Calculated properties

w-AlN, complex of substitutional Mg on the Al site and substitutional C on the N site, charge -1, spin 1/2, about C3v symmetry, nucleus: Al with 4 N at 1.86 to 1.91 Å, 4.92 Å from the atom with the most spin, mean of 3 alike by r2SCAN on HSE06 geometries => e²qQ/h of ²⁷Al -1.84 MHz, site spin magnetisation (Voronoi-cell integration) 0.002 electrons
corundum (Al₂O₃), Ru at an interstitial site, charge +1, spin 1/2, about Ci symmetry, nucleus: Al with 6 O at 1.81 to 2.13 Å and 1 Ru at 2.24 Å, 2.24 Å from the atom with the most spin, mean of 2 alike by r2SCAN on HSE06 geometries => e²qQ/h of ²⁷Al -7.59 MHz, site spin magnetisation (Voronoi-cell integration) -0.003 electrons